formula	system	functional	remark	sliding barrier [meV per unit cell]	sliding barrier per area [meV/Å²]
2L BN (parallel stacking, Ab Bc → Ab Ca sliding)	under a vertical pressure of 1 GPa, sites lettered from the bottom, anions in capitals	optB86b-vdW	not checked against measurements; this method probably binds layers somewhat too strongly	5.70	1.045
bilayer WS2 (0° twist, sliding from AbA BcB to AbA CaC)	under a vertical pressure of 2 GPa, sites lettered from the bottom, anions in capitals	rev-vdW-DF2	not checked against measurements; this method probably binds layers somewhat too strongly	27.05	3.108